Simulation summary

Task: estimate the r2SCAN+U result for BaCu2CdF8 (No. 97).
Answer: atomic volume 14.1 Å3/atom

Q: What does r2SCAN+rVV10 give for KZnGaCl4 (No. 11)?
A: The atomic volume is 26.4 Å3/atom.

Task: estimate the DFT-r2SCAN result for Mg3Rh2Au (No. 123).
Answer: atomic volume 15.5 Å3/atom

Task: estimate the r2SCAN+rVV10 result for AcPdBr (No. 164).
Answer: atomic volume 31.5 Å3/atom